| crystal | symmetry | case | method | remark | result |
|---|---|---|---|---|---|
| CsCl-type RuAl | - | aluminum-site silicon | RPBE | not checked against measurements | relaxation volume -2.5 Å3; slope of the defect formation energy versus biaxial strain in the (001) plane (tensile positive) 32 meV/%; strain derivative of the defect formation energy under uniaxial tension along [100] 11 meV/% |
| C54-TiSi2 | - | oxygen interstitial defect, in the energetically most favorable arrangement on its migration route | GGA-PBEsol | a rival form or path lies close; not checked against measurements | relaxation volume 8.1 Å3 |
| orthorhombic Si2N2O | Cmc2_1 | nitrogen on the oxygen site, ground-state configuration in each charge state | HSE | not checked against measurements | ΔV_rel (q = +1, EF = EV) 2.3 Å3; relaxation volume of the defect with charge +1, electron chemical potential at the CBM 11.5 Å3 |
| baddeleyite (ZrO2) | - | oxygen-site nitrogen, ground-state configuration in each charge state | DD-r2SCAN | not checked against measurements | ΔV_rel (q = +2, EF = EV) 2.9 Å3; relaxation volume of the defect with charge +2, electron chemical potential at the CBM 3.5 Å3 |
| hexagonal TaB2 | P6/mmm | H bound to the B vacancy, 3 Ta and 4 B around the hydrogen atom | r²SCAN | the real crystal is probably full of vacancies, unlike this ideal one; rough, from a coarse k-mesh | relaxation volume -0.6 Å3 |
| CaF2-type NiSi2 | - | silicon-site boron | RPBE | not checked against measurements | relaxation volume -8.9 Å3; slope of the defect formation energy versus biaxial strain in the (001) plane (tensile positive) 44 meV/%; strain derivative of the defect formation energy under uniaxial tension along [100] 13 meV/% |
| cubic Nb | Im-3m | fluorine interstitial defect | r²SCAN | - | relaxation volume in a 216-site supercell 10.2 Å3; minimum interatomic distance between the defect atom and Nb 2.10 Å; QTAIM charge of the F defect atom -0.87 e |
| cubic Sc2O3 | Ia-3 | pair made of a hydrogen interstitial defect and the oxygen vacancy, ground-state configuration in each charge state | HSE | not checked against measurements | ΔV_rel (q = -1, EF = EV) 2.8 Å3; relaxation volume of the defect with charge -1, electron chemical potential at the CBM 1.5 Å3; lowest (most negative or least positive) strain derivative of the formation energy among defect orientations, (001) biaxial tension, charge state -1, Fermi level at the valence band maximum -61 meV/%; upper bound over defect orientations of the formation energy change per unit tensile biaxial strain in the (001) plane, charge -1, Fermi level at VBM -12 meV/%; strain derivative of the defect formation energy for uniaxial stress along [110] (tensile strain positive), charge state -1, EF at the VBM, minimum over defect orientations -37 meV/%; max ∂E_form/∂ε for [110] uniaxial stress, tension positive, maximum taken over orientations, charge state q = -1, εF = VBM -3 meV/% |
| alpha-Al2O3 | R-3c | nitrogen interstitial defect, in the energetically most favorable arrangement on its migration route | HSE | depends on the cell's size; not checked against measurements | ΔV_rel (q = +3, EF = EV) 11.2 Å3; relaxation volume of the defect with charge +3, electron chemical potential at the CBM 35.8 Å3 |
| hexagonal La2O3 | P-3m1 | interstitial Si, in the lowest form on its migration path | HSE | a rival form or path lies close; not checked against measurements | relaxation volume of the defect with charge 0 32.7 Å3 |
| Al3Ti | I4/mmm | Cu on Al's site, the 4d Al site, D022 structure | r²SCAN | - | relaxation volume in a 256-site supercell -3.2 Å3; minimum interatomic distance between the defect atom and Al 2.63 Å; QTAIM charge of the Cu defect atom -1.20 e |
| Rh | - | scandium substitutional | RPBE | the same calculation in PBEsol missed its lab check | relaxation volume 4.5 Å3; slope of the defect formation energy versus biaxial strain in the (111) plane (tensile positive) -100 meV/%; strain derivative of the defect formation energy under uniaxial tension along [100] -27 meV/% |
| zinc-blende SiGe | F-43m | Sn on Ge's site, an ordered alloy, in its lowest form at each charge | HSE | the same atoms are lower as another defect; not checked against measurements | relaxation volume of the defect with charge 0 10.5 Å3; formation energy sensitivity to equibiaxial tensile strain in the (001) plane for the defect with charge 0, ∂E_form/∂ε -72 meV/%; ∂E_form/∂ε for [110] uniaxial loading with free lateral relaxation, tensile strain positive, charge 0 -35 meV/% |
| zinc-blende InP | F-43m | P on In's site, in its lowest form at each charge | r²SCAN | - | ΔV_rel (q = +2, EF = EV) -12.2 Å3; relaxation volume of the defect with charge +2, electron chemical potential at the CBM 15.2 Å3; sensitivity of the defect formation energy to biaxial tensile strain in the (001) plane, charge state +2, electron chemical potential at the VBM 47 meV/%; strain coefficient of the formation energy for uniaxial stress along [110], tension positive, charge state q = +2, EF = VBM 23 meV/% |
| diamond cubic Si | Fd-3m | interstitial Ge, in its lowest form at each charge | DD-r2SCAN | - | ΔV_rel (q = +2, EF = EV) 16.0 Å3; relaxation volume of the defect with charge +2, electron chemical potential at the CBM 10.6 Å3; sensitivity of the defect formation energy to biaxial tensile strain in the (001) plane, charge state +2, electron chemical potential at the VBM -125 meV/%; strain coefficient of the formation energy for uniaxial stress along [110], tension positive, charge state q = +2, EF = VBM -59 meV/% |
| low quartz (SiO2) | - | zinc interstitial defect, in the energetically most favorable arrangement on its migration route | r²SCAN | a rival form or path lies close; not checked against measurements | relaxation volume of the defect with charge 0 26.8 Å3 |
| monoclinic HfO2 | P21/c | Hg on Hf's site, in its lowest form at each charge | HSE | not checked against measurements | relaxation volume of the defect with charge 0 9.4 Å3; formation energy sensitivity to equibiaxial tensile strain in the (001) plane for the defect with charge 0, ∂E_form/∂ε -221 meV/%; ∂E_form/∂ε for [100] uniaxial loading with free lateral relaxation, tensile strain positive, charge 0 -96 meV/% |
| C-type Y2O3 | - | oxygen-site chlorine, ground-state configuration in each charge state | r²SCAN | not checked against measurements | ΔV_rel (q = -1, EF = EV) 16.7 Å3; relaxation volume of the defect with charge -1, electron chemical potential at the CBM 12.4 Å3 |
| bixbyite In2O3 | Ia-3 | indium-site scandium, ground-state configuration in each charge state | HSEsol | not checked against measurements | ΔV_rel (q = +1, EF = EV) -0.8 Å3; relaxation volume of the defect with charge +1, electron chemical potential at the CBM 4.8 Å3 |
| cubic NiAl | Pm-3m | nickel-site silicon | r²SCAN | - | relaxation volume in a 216-site supercell 4.6 Å3; minimum interatomic distance between the defect atom and Al 2.57 Å; QTAIM charge of the Si defect atom -1.77 e |
| beta-Si3N4 | - | nitrogen-site selenium, ground-state configuration in each charge state | DD-r2SCAN | a doubtful state; not checked against measurements | ΔV_rel (q = -1, EF = EV) 13.0 Å3; relaxation volume of the defect with charge -1, electron chemical potential at the CBM 10.8 Å3; sensitivity of the defect formation energy to biaxial tensile strain in the (001) plane, charge state -1, electron chemical potential at the VBM -496 meV/%; strain derivative of the defect formation energy for uniaxial stress along [100] (tensile strain positive), charge state -1, EF at the VBM, minimum over defect orientations -212 meV/%; max ∂E_form/∂ε for [100] uniaxial stress, tension positive, maximum taken over orientations, charge state q = -1, εF = VBM -84 meV/% |
| wurtzite AlN | P63mc | interstitial H, in the lowest form on its migration path | HSE | a rival form or path lies close; not checked against measurements | ΔV_rel (q = +1, EF = EV) 5.4 Å3; relaxation volume of the defect with charge +1, electron chemical potential at the CBM 12.4 Å3 |
| orthorhombic TiSi | Pnma | titanium on the silicon site | r²SCAN | it's magnetic in only some functionals | relaxation volume in a 192-site supercell 7.8 Å3; minimum interatomic distance between the defect atom and Si 2.52 Å; distance of the Ti defect atom from the centre of its site 0.24 Å; QTAIM charge of the Ti defect atom 0.47 e; μ_Ti of the defect atom (local, > 0 if aligned with the cell moment) 0.85 Bohr magnetons |
| cubic Au | Fm-3m | Te substituting for Au at an intrinsic stacking fault (ISF) on (111) | r2SCAN (VASP) | - | ΔV_rel at a site remote from the fault plane 9.4 Å3 |